Computed values

NbS2Te2W (P3m1), -3% uniaxial strain along [11-20], other dimensions held by rev-vdW-DF2 -> computed VBM–CBM gap 0.00 eV
SSeTeZn3 (P3m1), -0.5% biaxial strain in the (0001) plane by GGA-PBEsol -> computed VBM–CBM gap 0.33 eV